DFT results

r2SCAN ΔSCF run on elemental silicon, Na_i-Al_Si, charge 0, atom: Si with 3 Si at 2.34 to 2.41 Å, 1 Al at 2.50 Å and 1 Na at 2.77 Å, 2.5 Å from the defect (remark: such values missed their lab check; one k-point can split like atoms by about 0.3 eV; the frozen core may make Si's shifts 10 to 20% too large) finished: ΔBE(Si 2p) vs. defect-free bulk = -0.42 eV, initial-state contribution to the Si 2p core-level shift relative to the perfect crystal = -0.41 eV, screening contribution to the Si 2p binding-energy shift with respect to the pristine crystal = -0.01 eV
r2SCAN ΔSCF run on α-quartz silicon(IV) oxide, Bi_Si, charge +1, atom: Si with 4 O at 1.60 to 1.67 Å, 3.3 Å from the defect (remark: such values missed their lab check; the frozen core may make Si's shifts 10 to 20% too large) finished: ΔBE(Si 2p) vs. defect-free bulk = 0.86 eV, initial-state contribution to the Si 2p core-level shift relative to the perfect crystal = 1.06 eV, screening contribution to the Si 2p binding-energy shift with respect to the pristine crystal = -0.20 eV
r2SCAN ΔSCF on HSE06 geometries run on SiO2-on-Si(001) system compressed by 1.5% along both in-plane axes, Si atom (bonded to 4 Si at 2.35 to 2.43 Å; 0.5 Å into the Si from the interface) in a stack (remark: atoms' shifts narrowly missed their lab check; one small model of the interface; the frozen core made Si's shifts 12% too large in test molecules) finished: core-level shift (CLS) of Si 2p from its mean binding energy at interior sites of the silicon layer = 0.14 eV
r2SCAN ΔSCF on HSE06 geometries run on Si3N4 on Si(001), Si atom (bonded to 1 N at 1.87 Å and 3 Si at 2.35 to 2.43 Å; 1.9 Å from the defect's centre; 2.3 Å into the Si from the interface) at an N dangling bond (backed by two Si) (charge +1; 0.7 Å into the Si from the interface) in a stack (remark: atoms' shifts narrowly missed their lab check; one small model of the interface; the frozen core made Si's shifts 12% too large in test molecules) finished: Si 2p XPS chemical shift from the mean binding energy inside the defect-free silicon = 1.37 eV
HSE06 ΔSCF on r2SCAN geometries run on corundum (aluminum(III) oxide), Si_Al, charge -1, atom: Si with 3 O at 1.72 Å, part of the defect (remark: such values missed their lab check; the frozen core may make Si's shifts 10 to 20% too large) finished: ΔEB(Si 2p) relative to Si_Al (q = +1) = -3.39 eV
PBEsol ΔSCF on HSE06 geometries run on GaN/SiO2 heterostructure formed on the polar surfaces of GaN, Si atom (bonded to 4 O at 1.57 to 1.82 Å; 2.8 Å from the defect's centre; 4.0 Å into the amorphous SiO2 from the interface at the Ga face (0001) of GaN) at an O vacancy (charge +2; 3.6 Å into the amorphous SiO2 from the interface at the Ga face (0001) of GaN) in a stack (remark: atoms' shifts narrowly missed their lab check; one small model of the interface; atoms move off their sites; the frozen core made Si's shifts 12% too large in test molecules) finished: EB − ⟨EB⟩ for Si 2p (average taken inside the amorphous SiO2 without the defect) = 1.82 eV, initial-state contribution to the Si 2p core-level shift relative to the mean line position inside defect-free amorphous SiO2 = 1.99 eV, final-state shift ΔEFS(Si 2p) vs. the mean line inside a-SiO2 without the defect = -0.17 eV
r2SCAN ΔSCF run on beta-trisilicon tetranitride, v_N-Si_N, charge +2, on the N site with 3 Si at 1.73 to 1.74 Å and the N site with 3 Si at 1.73 Å, atom: Si with 1 N at 1.91 Å and 3 Si at 2.18 to 2.19 Å, part of the defect (remark: such values missed their lab check; the frozen core may make Si's shifts 10 to 20% too large) finished: ΔBE(Si 2p) vs. defect-free bulk = -2.11 eV, initial-state contribution to the Si 2p core-level shift relative to the perfect crystal = -1.47 eV, screening contribution to the Si 2p binding-energy shift with respect to the pristine crystal = -0.64 eV
PBEsol ΔSCF on HSE06 geometries run on 4H-SiC/SiO2 heterostructure formed on the polar faces (model no. 3), Si atom (bonded to 4 C at 1.83 to 1.89 Å; 1.8 Å from the defect's centre; 1.4 Å into the 4H-SiC from the interface at the C face (000-1) of 4H-SiC) at a C dangling bond (backed by three Si) (charge 0; spin moment 1 μB; 1.0 Å into the 4H-SiC from the interface at the C face (000-1) of 4H-SiC) in a stack (remark: atoms' shifts narrowly missed their lab check; one small model of the interface; the mean of any spin-split line; the frozen core made Si's shifts 12% too large in test molecules) finished: Si 2p BE shift (reference: mean peak position inside defect-free 4H-SiC) = -0.28 eV
r2SCAN ΔSCF on HSE06 geometries run on Si4O5N2 on (001)-oriented Si, Si atom (bonded to 2 O at 1.63 to 1.65 Å and 2 Si at 2.39 to 2.50 Å; 2.7 Å from the defect's centre; 0.5 Å into the Si from the interface) at interstitial H (charge -1; 0.7 Å into the Si from the interface) in a stack (remark: atoms' shifts narrowly missed their lab check; one small model of the interface; the frozen core made Si's shifts 12% too large in test molecules) finished: Si 2p XPS chemical shift from the mean binding energy inside the defect-free silicon = 1.47 eV
HSE06 ΔSCF on r2SCAN geometries run on 4H-carborundum, v_C-Si_C, 4H polytype, charge 0, on the C site with 4 Si at 1.89 Å and the C site with 4 Si at 1.88 to 1.90 Å, atom: Si with 3 C at 1.87 to 1.97 Å, 1.9 Å from the defect (remark: such values missed their lab check; the frozen core may make Si's shifts 10 to 20% too large) finished: Si 2p XPS chemical shift vs. the equivalent site in the defect-free crystal = -0.27 eV, Si 2p core-level binding energy shift relative to the average over Si sites in the perfect crystal = -0.25 eV
PBEsol ΔSCF on HSE06 geometries run on SiO2 film on a relaxed Si0.75Ge0.25(001) substrate, Si atom (bonded to 3 Si at 2.35 to 2.38 Å and 1 Ge at 2.42 Å; 1.9 Å into the Si0.75Ge0.25 from the interface) in a stack (remark: atoms' shifts narrowly missed their lab check; one small model of the interface; the alloy is an ordered stand-in; the frozen core made Si's shifts 12% too large in test molecules) finished: Si 2p core-electron binding energy shift (ΔCEBE), with the Si0.75Ge0.25 interior average set to zero = -0.01 eV, initial-state shift ΔEB of the Si 2p level relative to its mean in the interior of the Si0.75Ge0.25 = -0.07 eV, final-state screening component of the Si 2p XPS shift from the mean line in the bulk-like region of the Si0.75Ge0.25 = 0.06 eV
PBEsol ΔSCF on r2SCAN geometries run on zinc-blende SiGe in F-43m, P_Ge-B_Ge, an ordered alloy, charge 0, atom: Si with 1 B at 2.09 Å, 1 P at 2.42 Å and 2 Ge at 2.44 Å, 2.1 Å from the defect (remark: such values missed their lab check; one k-point can split like atoms by about 0.3 eV; the frozen core may make Si's shifts 10 to 20% too large) finished: ΔBE(Si 2p) vs. defect-free bulk = 0.49 eV
HSE06 ΔSCF run on Si2N2O on Si(001), Si atom (bonded to 4 Si at 2.30 to 2.53 Å; 1.3 Å into the Si from the interface) in a stack (remark: atoms' shifts narrowly missed their lab check; one small model of the interface; the frozen core made Si's shifts 12% too large in test molecules) finished: core-level shift (CLS) of Si 2p from its mean binding energy at interior sites of the silicon layer = -0.17 eV
r2SCAN ΔSCF on HSE06 geometries run on amorphous HfO2 on an amorphous SiO2 substrate, Si atom (bonded to 4 O at 1.57 to 1.62 Å; 5.8 Å into the amorphous SiO2 from the interface) in a stack (remark: atoms' shifts narrowly missed their lab check; one small model of the interface; the frozen core made Si's shifts 12% too large in test molecules) finished: Si 2p core-level shift with respect to the mean binding energy in the a-SiO2 interior = -0.18 eV
HSE06 ΔSCF run on SiO2 on Si3N4, Si atom (bonded to 3 N at 1.80 to 2.12 Å; 3.4 Å from the defect's centre; 6.3 Å into the amorphous Si3N4 from the interface) at an N vacancy (charge -2; spin moment 1 μB; 4.6 Å into the amorphous Si3N4 from the interface) in a stack (remark: atoms' shifts narrowly missed their lab check; one small model of the interface; the mean of any spin-split line; atoms move off their sites; the frozen core made Si's shifts 12% too large in test molecules) finished: EB − ⟨EB⟩ for Si 2p (average taken inside the amorphous Si3N4 without the defect) = -2.52 eV
HSE06 ΔSCF run on HfO2 on (001)-oriented Si, Si atom (bonded to 1 P at 2.29 Å and 3 Si at 2.34 to 2.40 Å; bonded to the added P; 1.8 Å into the Si from the interface) at a Si dangling bond (backed by three Si) with P in place of the Si (charge 0; 0.5 Å into the Si from the interface) in a stack (remark: atoms' shifts narrowly missed their lab check; one small model of the interface; the frozen core made Si's shifts 12% too large in test molecules) finished: Si 2p XPS chemical shift from the mean binding energy inside the defect-free silicon = 0.44 eV